Calculated properties

Calculations on BaAgBi (P63/mmc) with r2SCAN+rVV10 yield a modulus of rigidity of 26 GPa and a Young's modulus of 65 GPa.